Ru(cyclo-C(CHCH₃)CHCHCHCHCH)* → Ru* + cyclo-C(CHCH₃)CHCHCHCHCH* on Ru(0001) by harmonic transition-state theory on optB88-vdW//rev-vdW-DF2 (remark: the same calculation in rev-vdW-DF2 missed its lab check on barriers) → log10 of the rate constant of the forward reaction in s⁻¹ at 200 °C 8.7, log10 of the rate constant of the forward reaction in s⁻¹ at 300 °C 9.3, log10 of the rate constant of the forward reaction in s⁻¹ at 400 °C 9.8, log10(k_rev/s⁻¹) at 300 °C, per site at unit coverages 5.9